Simulation summary

- amorphous In-Ga-Zn oxide (In:Ga:Zn = 10:1:1), In atom (neighbours O at 2.07, 2.12, 2.15 and 2.16 Å; H at 1.89 Å; nearest metal In at 3.30 Å; 1.9 Å from the defect) at an O vacancy holding one H (charge -1; as H on metal; the missing O was bonded to 3 In and 1 Ga; nearest metals In at 1.8 Å, Ga at 1.9 Å, In at 2.4 Å, In at 2.8 Å and In at 3.4 Å): r²SCAN (remark: not checked against measurements; a learned potential made the glass; it may ionize in a larger cell; metals trap two of the electrons, and in HSE06 such forms are almost never as stable as charge +1; without the cell's charged background, about 0.2 eV higher per unit of positive charge; with the core hole its sign may differ) initial-state contribution to the In 1s binding energy shift from the average over In atoms in the defect-free film 0.01 eV, initial-state ΔBE(In 1s) vs. the same atom without the defect 0.03 eV
- indium zinc oxide (amorphous, 1 In per 1 Zn), In atom (bonded to 5 O; 3.67 Å from the defect) at an O vacancy with one H 3.6 Å away (charge -1; as H on metal; the missing O was bonded to 1 In and 3 Zn; the metals nearest to the vacant site are In at 2.0 Å, Zn at 2.1 Å, In at 2.4 Å, In at 2.6 Å and Zn at 3.1 Å): r²SCAN (remark: not checked against measurements; a learned potential made the glass; it may ionize in a larger cell; metals trap two of the electrons, and in HSE06 such forms are almost never as stable as charge +1; without the cell's charged background, about 0.2 eV higher per unit of positive charge; with the core hole its sign may differ) initial-state contribution to the In 1s binding energy shift from the average over In atoms in the defect-free film 0.24 eV, initial-state ΔBE(In 1s) vs. the same atom without the defect 0.09 eV
- amorphous In-Ga-Zn-O (In:Ga:Zn = 2:3:1), In atom (with a share of the trapped electrons; neighbours O at 2.12, 2.25, 2.26 and 2.37 Å; nearest metal Ga at 2.51 Å; 3.59 Å from the defect) at interstitial H (charge -1; as a hydroxyl; nearest metals Zn at 2.3 Å, Zn at 2.4 Å, In at 2.6 Å, Ga at 2.6 Å and Ga at 2.7 Å): r²SCAN (remark: not checked against measurements; a learned potential made the glass; metals trap two of the electrons, and in HSE06 such forms are almost never as stable as charge +1; includes a lasting rearrangement of the glass; without the cell's charged background, about 0.2 eV higher per unit of positive charge; with the core hole its sign may differ) initial-state contribution to the In 1s binding energy shift from the average over In atoms in the defect-free film 0.09 eV, initial-state ΔBE(In 1s) vs. the same atom without the defect 0.39 eV
- amorphous In-Ga-Zn-O (In:Ga:Zn = 5:1:3), In atom (bonded to 5 O; 2.81 Å from the defect) at interstitial H (charge -1; as a hydroxyl; nearest metals Zn at 2.5 Å, Zn at 2.8 Å, In at 2.8 Å, In at 2.8 Å and Zn at 2.8 Å): r²SCAN (remark: not checked against measurements; a learned potential made the glass; it may ionize in a larger cell; metals trap two of the electrons, and in HSE06 such forms are almost never as stable as charge +1; includes a lasting rearrangement of the glass; without the cell's charged background, about 0.2 eV higher per unit of positive charge; with the core hole its sign may differ) initial-state contribution to the In 1s binding energy shift from the average over In atoms in the defect-free film 0.04 eV, initial-state ΔBE(In 1s) vs. the same atom without the defect 0.27 eV